Computed values

## CoV3O8 (space group P1, No. 1)
r2SCAN+U results
mean spins with what they induce (Co): 3 μB

## LiCdPuO5 (space group C2/c, No. 15)
r2SCAN+U results
magnetic moment: 0.00 μB per atom

## Sc4Rh3Ge (space group Pmmm, No. 47)
r²SCAN results
reflectance (450 nm): 34 %
reflectance (550 nm): 41 %
reflectance (633 nm): 53 %
reflectance (650 nm): 56 %

## Y3Os4Ge13 (space group Pm-3n)
r²SCAN results
mean Bader charge (Y): 1.77 e
mean Bader charge (Os): -1.04 e
mean Bader charge (Ge): -0.09 e

## ErPt2 Laves phase
r²SCAN results
mean Bader charge (Er): 1.68 e
mean Bader charge (Pt): -0.84 e

## CaGdCuSeS2 (space group Cmcm, No. 63)
r²SCAN results
electron mass (along a): 0.36 m_e
electron mass (along b): 1.8 m_e
electron mass (along c): 3.2 m_e

## Ba2MnSe2F2 (space group P-4m2, No. 115)
r2SCAN shifted to the HSE06 gap results
refractive index at 589 nm (across c): 2.23
refractive index at 589 nm (along c): 2.11

## CdZr4(PO4)6 (space group R-3)
r²SCAN results
volume: 14.5 Å³ per atom

## PdSn(BO3)2 (space group P-1, No. 2)
r²SCAN results
formation energy: -1.87 eV per atom

## Ca4PuH10 (space group R-3m, No. 166)
r²SCAN results
states at Fermi level with spin-orbit coupling: 0.09 per eV per atom

## CuPtCrO6 (space group P-31c)
r²SCAN results
sizes of spin moments (with spin-orbit coupling, Cu): 0.86 μB
sizes of spin moments (with spin-orbit coupling, Pt): 0.23 μB
sizes of spin moments (with spin-orbit coupling, Cr): 1.46 μB
sizes of spin moments (with spin-orbit coupling, O): 0.24 μB
net spin moment (with spin-orbit coupling): 0.93 μB per formula unit

## Li5TcO5 (space group C2/m)
r²SCAN results
energy above hull: 13 meV/atom
cohesive energy: 4.57 eV/atom
density: 3.47 g/cm³